First-principles data

diamond cubic Si, Zrᵢ defect, total magnetic moment 2 μB for q = +2 and 3 μB for q = +1
functional: HISS
remark: the spin is unsure; such barriers missed their lab check, and real ones can be far lower
Marcus capture barrier (electron capture at charge +2): 2.39 eV
Marcus capture barrier (hole capture at charge +1): 0.43 eV

amorphous Al₂O₃ with 7.2×10¹⁴ OH/cm², bis(ethylcyclopentadienyl)ruthenium adsorbed on a full inhibitor layer of bis(dimethylamino)dimethylsilane (bound by SiMe2(NMe2)2 + H* → SiC4H12N* + C2H7N; 1.8 per nm²), surface cell area 1.11 nm²
functional: transition-state theory on ωB97M-V//r²SCAN+rVV10
remark: not checked against measurements; one patch of a glass that a learned potential made; the slab has a lower form; with estimated vibrations
Arrhenius activation energy of molecular desorption (250 °C): 0.70 eV
log10 of the rate constant of molecular desorption in s⁻¹ (150 °C): 9.9
log10 of the rate constant of molecular desorption in s⁻¹ (250 °C): 11.5
log10 of the rate constant of molecular desorption in s⁻¹ (350 °C): 12.6

gas-phase dissociative electron attachment e⁻ + SnMe(OMe)2 → Sn(OMe)2⁻ + CH3
functional: B2GP-PLYP-D3(BJ)//ωB97X-D3(BJ)
remark: not checked against measurements
thermochemical threshold energy at 0 K: 0.04 eV

a-In–Ga–Zn–O with cation ratio In:Ga:Zn = 5:1:3, O atom (bonded to 2 In and 2 Zn; 2.73 Å from the defect) at an O vacancy holding one H (charge +1; as H on metal; the missing O was bonded to 2 In and 2 Zn; nearest metals Zn at 1.7 Å, In at 2.5 Å, In at 2.7 Å, Zn at 2.8 Å and Ga at 3.1 Å)
functional: HSE06 on r²SCAN geometries
remark: such values missed their lab check; a learned potential made the glass; includes a lasting rearrangement of the glass
quadrupole coupling C_Q of ¹⁷O: -1.90 MHz

Mg at the coincidence interface of Mo(110) with β-Si3N4(0001), one solute atom per 1.05 nm², matched at 15:2 surface cells, rotated by 19.5°, Si3N4 strained by 3.6% and 1.5%
functional: PBEsol
remark: the same calculation in r2SCAN missed its lab check; an idealized interface, with no sites tried inside the Si3N4; the fracture surfaces are metastable; includes a transfer of charge that parted faces wouldn't have
Rice-Wang change in the work of separation per solute atom (negative if embrittling) (solute on the Si3N4 fracture surface): -1.56 eV

oxidation of the Si-Si linkage in Si(SiH₃)₂(OH)-SiH₃ (a molecular model of silicon) in aqueous media with H₂SO₅ as the oxidant, 3 further explicit waters, etchant at 1 mol/L, its parts already together, an alternative to the lowest path found, one-step oxidation
functional: ωB97M-V/SMD//B3LYP-D4
remark: this method missed its lab check
Gibbs energy barrier at 25 °C (largest rise from the reactants or any minimum reached first): 116.4 kJ/mol

W in place of one Ni atom 3.8 Å below the Si-terminated NiSi2(111) surface
functional: rev-vdW-DF2
remark: this method missed its lab check on pure metals
substitution energy (W taken from solid W, Ni returned to ferromagnetic solid Ni): 2.36 eV

4H-SiC (P6₃mc, no. 186), F_C defect, site 2b, first coordination shell 4 × Si, average site–Si distance 1.88 Å
functional: DD-RSH-CAM
highest stable charge: 3 e
lowest stable charge: -1 e

HfF₄ (100), ligand transfer F* + AlCl(CH3)2 → CH3* + AlFCl(CH3), which hands CH3 to a top Hf atom (originally bonded to 6 F), 1.52 nm² supercell
functional: transition-state theory on rev-vdW-DF2//r²SCAN+rVV10
remark: r2SCAN+rVV10 missed its lab check on barriers; a higher saddle may lie on the way; a lower path may exist; the barrier may be largely the molecule's release from another site; the products lie above the transition state
log10 of the rate of crossing the barrier in s⁻¹ (from the gas at 1 Torr, per free site, 250 °C): 0.3
log10 of the rate of crossing the barrier in s⁻¹ (from the gas at 1 Torr, per free site, 350 °C): 0.0
log10 of the rate constant of crossing the barrier in s⁻¹ (from the adsorbed state, 150 °C): -2.1
log10 of the rate constant of crossing the barrier in s⁻¹ (from the adsorbed state, 250 °C): 0.6
log10 of the rate constant of crossing the barrier in s⁻¹ (from the adsorbed state, 350 °C): 2.4

the reaction Ru(EtCp)(dmpd)* → Ru(CH3C(CH)CHC(CH2)CH3)(EtCp)* + H* on Ru(0001) precovered with 0.6 dmpd per nm², 1.59 nm² cell, dmpd: 2,4-dimethylpentadienyl
functional: harmonic transition-state theory on optB88-vdW//rev-vdW-DF2
remark: the same calculation in rev-vdW-DF2 missed its lab check on clean surfaces' barriers; may be too fast, as any rise to the separated fragments isn't counted
log10 of the forward rate constant in s⁻¹ (200 °C): 6.1
log10 of the forward rate constant in s⁻¹ (300 °C): 6.9
log10 of the forward rate constant in s⁻¹ (400 °C): 7.5

MoRhP (Pnma, no. 62), r2SCAN cell and atomic positions, with c > a > b
functional: r²SCAN + SOC
product ρλ of resistivity and mean free path (constant mean free path, along a): 34.8 ×10⁻¹⁶ Ω m²
product ρλ of resistivity and mean free path (constant mean free path, along b): 17.5 ×10⁻¹⁶ Ω m²
product ρλ of resistivity and mean free path (constant mean free path, along c): 46.8 ×10⁻¹⁶ Ω m²
product ρλ of resistivity and mean free path (constant mean free path, from the conductivity's mean over directions): 27.9 ×10⁻¹⁶ Ω m²

H at an interstitial site in amorphous In-Ga-Zn oxide (In:Ga:Zn = 1:1:2 at. ratio)
functional: r²SCAN
remark: a learned potential made the glass; not checked against measurements; the RPA puts such levels lower in energy; some of its traps are shallow in r2SCAN, and may ionise in a larger cell
standard deviation over samples of the transition level (+1/-1, between each charge's most stable site): 0.21 eV

amorphous In-Zn-O with In:Zn = 1:3, In atom (neighbours O at 2.09, 2.13, 2.19, 2.20 and 2.28 Å; H at 2.00 Å; nearest metal Zn at 2.82 Å; 2.0 Å from the defect) at interstitial H (charge -1; as H on metal; nearest metals In at 2.0 Å, In at 2.1 Å, Zn at 2.4 Å, Zn at 2.6 Å and Zn at 2.7 Å)
functional: LAK ΔSCF on r²SCAN geometries
remark: not checked against measurements; a learned potential made the glass; usually not the lowest form at this charge; without the cell's charged background, about 0.2 eV higher per unit of positive charge
core-level In 3d binding-energy shift (relative to its element's mean in the defect-free film): -0.39 eV

bare monoclinic ZrO2(-111), surface Zr atom (bonded to 6 O and H; 1.3 Å below the adsorbate-free surface's top heavy atom) beside intact adsorbed HfCp(NMe2)3, coverage 0.75 per nm²
functional: HSE06 ΔSCF on r²SCAN+rVV10 geometries
remark: its lab check passed, but had no case like this; its calibration, in a metal, may not carry over; less sure, as electrons probably drifted into a level that the hole pulls down; less sure for a transition metal in a compound
core-level Zr 3d5/2 binding energy (from the vacuum level of the adsorbate-free surface, calibrated to one measured line): 187.01 eV

amorphous SiO2 with 4.1 OH per nm², band of the antisymmetric Si-O stretch of O bonded to two Si (the lower in wavenumber of 2 such; one mode per cell) at the reacting site after the step O-H* + O-SiH3* → (O)2SiH2* + H2 (earlier: SiH3(NiPr2) binds at O-H and loses NiPr2 as HNiPr2), 1.5 nm² cell
functional: r²SCAN+rVV10
remark: such values missed their lab check in r2SCAN+rVV10; one small patch, and a learned potential made the glass; the product may have lower forms
harmonic wavenumber: 1052 cm-1
harmonic wavenumber with D in place of H: 1029 cm-1

a-In–Ga–Zn–O with cation ratio In:Ga:Zn = 1:3:6, O atom (bonded to 1 Ga and 2 Zn; 2.87 Å from the defect) at an O vacancy holding one H (charge -1; as H on metal; the missing O was bonded to 1 In and 2 Zn; nearest metals Zn at 1.8 Å, In at 2.1 Å, Zn at 2.8 Å, Zn at 2.8 Å and Zn at 3.0 Å)
functional: LAK on r²SCAN geometries
remark: such values missed their lab check; a learned potential made the glass; it may ionize in a larger cell; metals trap two of the electrons, and in HSE06 such forms are almost never as stable as charge +1
quadrupole coupling C_Q of ¹⁷O: 5.00 MHz

the aqueous cleavage of the Si-O bond of SiH(OSiH3)2-OSiH3 (a cluster model of hydrogen silsesquioxane) by HF2⁻, 3 further explicit waters, etchant at 1 mol/L
functional: ωB97M-V/SMD//B3LYP-D4
remark: this method missed its lab check
electronic energy of the reactant complex relative to the separated reactants: -26.3 kJ/mol
electronic energy of the product complex relative to the separated reactants: -69.3 kJ/mol

Mo in place of one Si atom in the top plane of the Si-terminated PtSi(011) surface, axes b < a < c, Mo relaxes off the site
functional: rev-vdW-DF2
height of Mo above the clean surface's top atoms: -1.52 Å
displacement of Mo from the lattice site: 1.63 Å
distance from Mo to the nearest Si: 2.43 Å
distance from Mo to the nearest Pt: 2.58 Å
Bader charge of Mo: 0.60 e
largest displacement of a host atom: 1.01 Å

gaseous MoCl3(OMe), name: trichloro(methoxo)molybdenum
functional: binary-encounter-Bethe (BEB) theory on Hartree-Fock orbitals with an ωB97M-V threshold
remark: not checked against measurements; Hartree-Fock's electronic state may differ from DFT's
total electron-impact ionization cross section at 70 eV: 16.7 Å²
total electron-impact ionization cross section at 100 eV: 16.5 Å²
total electron-impact ionization cross section at 200 eV: 13.2 Å²
total electron-impact ionization cross section at 500 eV: 7.84 Å²
total electron-impact ionization cross section at 1000 eV: 4.77 Å²

TiN(111) + 1 ML O (next-layer N sites) + 1/3 ML H (on O), (cyclopentadienyl)tris(dimethylamido)hafnium adsorbed, 0.93 nm² surface unit cell, gas-phase pressure of 10 Pa
functional: transition-state theory on r²SCAN+rVV10
remark: not checked against measurements; crowded by its periodic images
log10 of the equilibrium fractional coverage by the intact molecule, ignoring reactions (250 °C): -3.4

clean Cu(111) surface, (cyclopentadienyl)tris(dimethylamido)hafnium adsorbed on a full inhibitor layer of butylphosphonic acid (bound by BuPO3H2 → PC4H10O3* + ½ H2; 5.4 per nm²), surface cell area 1.48 nm²
functional: r²SCAN+rVV10
shortest distance from the molecule's Hf to an inhibitor's H: 3.52 Å
height of the precursor's Hf above the undisturbed layer's top heavy atom: 3.9 Å
net Bader charge of the adsorbed molecule: 0.01 e

pristine TiN(100) against an amorphous SiO₂ surface carrying 4.1 OH groups per nm², initial uptake of WCl5 after the inhibitor (dimethylamino)trimethylsilane (100 Pa; a layer with a one-molecule gap in each cell wherever it stays), precursor supplied at 10 Pa
functional: transition-state theory on rev-vdW-DF2//r²SCAN+rVV10 (no better than guessing on published processes)
remark: this method missed its lab check on sticking probabilities; first steps on ideal surfaces, not a film's selectivity; one patch of a glass that a learned potential made; the slab has a lower form; this approach missed its lab check on selectivity
log10 of the uptake rate on TiN(100) over that on SiO2 (250 °C): 5.6

gas-phase dissociation MoCpCl2 → MoCpCl + Cl
functional: r²SCAN-D4//ωB97X-D3(BJ)
remark: not checked against measurements
bond dissociation energy at 0 K: 4.03 eV

otherwise clean Al₀.₂₅Ga₀.₇₅N(101̄0) surface, reaction H* + H* → H2(g) (recombinative desorption) at two bonded surface atoms (Ga-H and N-H), 1.29 nm² supercell
functional: r²SCAN+rVV10
remark: one random arrangement of the alloy
H-H distance at the transition state (a bond that the reaction forms): 0.94 Å
Ga-H distance at the transition state (a bond that the reaction breaks): 1.87 Å
N-H distance at the transition state (a bond that the reaction breaks): 1.57 Å
lower bound on the transition state's imaginary frequency: 1181 cm-1